Task: estimate the TASK on r2SCAN geometries result for β-Ga2O3:Ta (C2/m) with [Ta] = 3.2×10²¹ cm⁻³ (8.33% of the Ga sites) (r2SCAN cell dimensions of the dopant-free crystal, periodic neutral dopants on 6-coordinate sites with O ligands, spin-orbit effects excluded) (remark: the same calculation in HSE06 missed its lab check; dopant states pin the Fermi level, so the carrier count is an estimate).
Answer: Burstein–Moss shift of the undoped host at the same electron concentration in the rigid-band approximation 1.148 eV, optical effective mass for the same electron doping modeled by a rigid Fermi-level shift in the undoped host 0.467 m_0 and unscreened plasma frequency ħω_p (rigid-band model of the undoped host, same electron density) 1.94 eV

Q: What does ωB97M-V//ωB97X-D3(BJ) give for the gas-phase dissociation PCl2(NEt2) → PCl2 + NEt2 (remark: not checked against measurements)?
A: The bond dissociation energy (BDE) at 0 K is 3.12 eV.

Q: What does rev-vdW-DF2 give for H transfer from EtCp* to the Mo(110) surface to form cyclo[C(CH2CH2)CHCHCHCH]* and H* (remark: not checked against measurements)?
A: The reaction energy with each species adsorbed separately is -0.56 eV.

Task: estimate the rev-vdW-DF2 result for Y adatom on a free-standing 1H-NbS2 monolayer with a V_S2 column vacancy (top and bottom S of the same column missing) (remark: not checked against measurements).
Answer: permeation barrier across the sheet, referenced to the landing site 2.08 eV

Q: What does RPBE//rev-vdW-DF2 give for Al5Mo (#182)?
A: The formation energy from the elements is -0.2 eV/atom.

Q: What does ωB97M-V without VV10//ωB97X-D3(BJ) give for gaseous Sr(allyl)2 (name: bis(allyl)strontium) (remark: not checked against measurements)?
A: The orientationally averaged static electronic polarizability is 17.5 Å^3.

Q: What does r²SCAN give for an In atom (neighbours O at 2.08, 2.13, 2.14, 2.25, 2.27 and 2.36 Å; nearest metal Ga at 2.79 Å; 4.49 Å from the defect) at an O vacancy (charge +1; the missing O was bonded to 2 In and 2 Zn; nearest metals In at 1.9 Å, In at 2.2 Å, Zn at 2.4 Å, Zn at 3.1 Å and Zn at 3.6 Å) in amorphous InGaZnO4 of low density (5.53 g/cm³) (remark: not checked against measurements; a learned potential made the glass; this method's Ga and In couplings were 30 to 70% too small in two measured radicals; the isotropic part lacks core polarization; this form is never the stable one in HSE06)?
A: The Fermi contact term for ¹¹⁵In is 91.6 MHz, the ¹¹⁵In A-tensor principal value (smallest by absolute value) is 90.7 MHz, the ¹¹⁵In HFCC (intermediate-magnitude principal component) is 91.1 MHz and the largest-magnitude principal value of the ¹¹⁵In hyperfine tensor is 92.9 MHz.

Task: estimate the HSE06 result for a defect pair of a Fe interstitial defect and substitutional B in diamond cubic Si (#227) (charge +1, spin 2, about Cs symmetry, nucleus: Si with 1 B at 2.14 Å, 3 Si at 2.37 to 2.45 Å and 1 Fe at 2.64 Å, 2.64 Å from the atom with the most spin).
Answer: Voronoi atomic spin population ρ 0.015 electrons, s-orbital spin population in the atom's PAW sphere 0.002 electrons, integrated p spin density inside the atomic PAW sphere 0.004 electrons and d-projected spin magnetization within the atom's PAW sphere 0.003 electrons

Q: What does HSE06 give for Ir4Sn4Sr3 (#217) (r2SCAN-relaxed structure)?
A: The ρ₀ × λ, isotropic constant electron mean free path is 29.5 ×10⁻¹⁶ Ω m².

Q: What does ωB97M-V//ωB97X-D3(BJ) give for the gas-phase reaction WCl5 + cyclo[NHSiH2NHSiH2] → W(NHSiH2NHSiH2Cl)Cl4 (second reactant: a molecular model of a silazane ring of two Si; surface modeled: silicon nitride)?
A: The Eckart tunnelling factor κ at 100 °C for the highest TS is 1, the Eckart tunnelling factor κ at 200 °C for the highest TS is 1, the Eckart tunnelling factor κ at 300 °C for the highest TS is 1 and the Eckart tunnelling factor κ at 400 °C for the highest TS is 1.

Task: estimate the HSE06 on r2SCAN+rVV10 geometries result for monolayer H-MoSTe (S-Mo-Te from bottom to top) on monolayer MoSe2 with AbA BaB stacking (site order bottom to top, uppercase = anion, coherently strained layers) (remark: not checked against measurements).
Answer: computed bandgap energy 0.9 eV

Task: estimate the RPBE result for interstitial C atom at the asymmetric Σ75 interface joining (3 -4 0) and (2 -11 10) faces of fcc Ir grains, 52.2° misorientation (rank 82 among 160 sites, lowest MLIP energy first, solute density 0.9 nm⁻²) (remark: not checked against measurements).
Answer: solute segregation energy with respect to the most stable solute site in bulk Ir (negative for attraction) -0.72 eV

Q: What does optB88-vdW//rev-vdW-DF2 give for the reaction W(OH)Cl4* → WOCl4* + H* on Si-terminated tetragonal WSi2(112) (remark: the same calculation in rev-vdW-DF2 missed its lab check; the surface itself rearranges; only an estimate, as no saddle converged)?
A: The intrinsic activation energy of the surface step, from the adsorbed reactant is 0.92 eV.

Task: estimate the ωB97X-D3(BJ) result for gaseous CClBrI⁻ (singlet, anion of: bromochloroiodomethyl radical).
Answer: net Hirshfeld charge on the C atom -0.24 e, net Hirshfeld charge on the Cl atom -0.21 e, net Hirshfeld charge on the Br atom -0.26 e and net Hirshfeld charge on the I atom -0.29 e

Q: What does r2SCAN+rVV10//rev-vdW-DF2 give for (10-11)-oriented, nitrogen-terminated epsilon-phase TaN with an atomic chlorine overlayer (A = 1.12 nm²) (remark: not checked against measurements)?
A: The mean formation energy per adsorbate at 0.9 per nm², against Cl2(g) is -3.65 eV, the mean formation energy per adsorbate at 3.6 per nm², against Cl2(g) is -3.65 eV, the mean formation energy per adsorbate at 5.4 per nm², against Cl2(g) is -3.27 eV, the mean formation energy per adsorbate at 7.1 per nm², against Cl2(g) is -3.06 eV, the mean formation energy per adsorbate at 8.0 per nm², against Cl2(g) is -2.86 eV and the mean formation energy per adsorbate at 8.9 per nm², against Cl2(g) is -2.72 eV.

Q: What does DD-PBE0 give for an interstitial O2 molecule in a-InGaO with In:Ga = 1:2 (adjacent to a void, where the 0 charge state is a spin-triplet O2 molecule with one O coordinated to In at 2.61 Å and the other to no cation) (remark: a learned potential made the glass; not checked against measurements, and a related check on crystals missed; one site in one model)?
A: The effective electron correlation energy (U) is 0.17 eV.